SrCdO2 (P4/mmm) was studied in vdW-DF2, where its density of states within about 0.2 eV of the Fermi energy equals 0.157 states/eV per atom, its average Fermi velocity equals 1.671 10⁵ m/s, its Voigt–Reuss–Hill shear modulus equals 51.31 GPa, its VRH Young's modulus equals 129.5 GPa, its c$_{11}$ equals 155.5 GPa and its c$_{12}$ equals 58.75 GPa. Within SOGGA, BaCaTaNbO6 (F-43m) (+3% uniaxial strain along [001]) is found to have a density of states within about 0.2 eV of the Fermi energy of 0.253 states/eV per atom, an energy difference ΔE with respect to the unstrained lattice of 11.08 meV/atom and a uniaxial stress (tension positive) of 8.932 GPa.